Computed values

Within HISS, the (001) surface of AgAl (space group Fd-3m) (4.0 Å film) (remark: doubtful: the k-mesh, or the interpolation on it, may be too coarse) is found to have an electronic density of states near the Fermi level (within about 0.2 eV) of 0.328 states/eV per atom. Ga2Ca2Sr (space group P4/mbm) was studied in v2-sregTM (remark: doubtful), where its electronic density of states near the Fermi level (within about 0.2 eV) equals 0.623 states/eV per atom. The (110) facet of Mo2Ta (space group P4/mmm) (6.7 Å film) was studied in LDA (VWN), where its electronic density of states near the Fermi level (within about 0.2 eV) equals 1.195 states/eV per atom. Within r2SCAN, Cs2TaBr6 (space group P-3m1) is found to have an electronic density of states near the Fermi level (within about 0.2 eV) of 1.127 states/eV per atom. The (11-20) facet of ZnAg2La (space group R-3m) (9.1 Å film) was studied in r2SCAN+SOC, where its electronic density of states near the Fermi level (within about 0.2 eV) equals 0.736 states/eV per atom. The (100) surface of Pd5Sn (space group C2/m) (16.5 Å film) was studied in PBEsol, where its electronic density of states near the Fermi level (within about 0.2 eV) equals 0.809 states/eV per atom. The (11-20) surface of Fe5Ge (space group P-3m1) (8.0 Å film) was studied in PBEsol, where its electronic density of states near the Fermi level (within about 0.2 eV) equals 0.965 states/eV per atom, its spin polarization near the Fermi level equals -26.33 % and its maximum spin magnetic moment on a single atom equals 2.546 Bohr magnetons. The (010) surface of CrIrNi (space group P21/m) (4.2 Å film) was studied in TM, where its electronic density of states near the Fermi level (within about 0.2 eV) equals 1.169 states/eV per atom. The (10-10) facet of CuRh3Ti2 (space group P-3m1) (3.7 Å film) was studied in r2SCAN, where its electronic density of states near the Fermi level (within about 0.2 eV) equals 0.888 states/eV per atom. The (11-20) facet of Ni4Co2Fe (space group R3m) (6.1 Å film) was studied in r2SCAN, where its electronic density of states near the Fermi level (within about 0.2 eV) equals 0.903 states/eV per atom, its spin polarization near the Fermi level equals -65.32 % and its maximum spin magnetic moment on a single atom equals 3.259 Bohr magnetons. Within vdW-DF, the (100) facet of orthorhombic YFO (5.5 Å film) is found to have an electronic density of states near the Fermi level (within about 0.2 eV) of 0.486 states/eV per atom, a spin polarization near the Fermi level of -61.93 % and a maximum spin magnetic moment on a single atom of 2.871 Bohr magnetons. The (100) facet of FeTi4 (space group I4/m) (3.5 Å film) was studied in vdW-DF-cx, where its electronic density of states near the Fermi level (within about 0.2 eV) equals 1.247 states/eV per atom. RuCu2Al3 (space group P4/mmm) was studied in BEEF-vdW, where its electronic density of states near the Fermi level (within about 0.2 eV) equals 0.192 states/eV per atom. Within PBEsol, the (11-20) facet of AlAuV4C2 (space group P-6m2) (7.2 Å film) is found to have an electronic density of states near the Fermi level (within about 0.2 eV) of 0.895 states/eV per atom. Within HSE06, the (100) facet of SnPt7Sb2 (space group I4/mmm) (4.0 Å film) is found to have an electronic density of states near the Fermi level (within about 0.2 eV) of 0.308 states/eV per atom. The (100) facet of Al2Y4O (space group I4/mmm) (9.1 Å film) was studied in LDA, where its electronic density of states near the Fermi level (within about 0.2 eV) equals 0.865 states/eV per atom. The (110) facet of PtSnGe (space group F-43m) (8.8 Å film) was studied in HISS, where its electronic density of states near the Fermi level (within about 0.2 eV) equals 0.254 states/eV per atom. Within LDA, the (001) facet of CoTi (space group Cmcm) (6.0 Å film) is found to have an electronic density of states near the Fermi level (within about 0.2 eV) of 0.996 states/eV per atom. A film with its surfaces parallel to the (0001) planes of Ir2Sc4Si (about 15 Å thick (on the ordered crystal's own axes), with Ti for the outermost Sc) was studied in HSE06, where its electronic density of states near the Fermi level (within about 0.2 eV) equals 0.210 states/eV per atom, its spin polarization near the Fermi level equals -95.57 % and its maximum spin magnetic moment on a single atom equals 0.852 Bohr magnetons. The (100) facet of SnCuBa (space group P4/nmm) (9.4 Å film) was studied in LDA (remark: doubtful), where its electronic density of states near the Fermi level (within about 0.2 eV) equals 0.688 states/eV per atom. W2Ta3C5 (space group Immm) was studied in PBEsol, where its electronic density of states near the Fermi level (within about 0.2 eV) equals 0.365 states/eV per atom, its Hill-averaged shear modulus G_H equals 207.2 GPa, its polycrystalline Young's modulus (Hill) equals 522.2 GPa, its Poisson's ratio ν_H in the Hill approximation equals 0.260, its longitudinal acoustic velocity (polycrystalline average) equals 6.498 km/s and its isotropic aggregate V_S equals 3.700 km/s. The (100) facet of MnCaSb2 (space group P4/nmm) (6.4 Å film) was studied in r2SCAN (remark: not the ground state), where its electronic density of states near the Fermi level (within about 0.2 eV) equals 0.496 states/eV per atom, its spin polarization near the Fermi level equals 41.83 % and its maximum spin magnetic moment on a single atom equals 3.117 Bohr magnetons. A (001) film of ScTiIr (about 8 Å thick (on the ordered crystal's own axes), with La for the outermost Sc) was studied in HSEsol, where its electronic density of states near the Fermi level (within about 0.2 eV) equals 0.520 states/eV per atom, its spin polarization near the Fermi level equals -5.10 % and its maximum spin magnetic moment on a single atom equals 0.636 Bohr magnetons. Within PBEsol, the (110) facet of LaCa3Ge2 (space group Pmc21) (4.2 Å film) is found to have an electronic density of states near the Fermi level (within about 0.2 eV) of 0.713 states/eV per atom.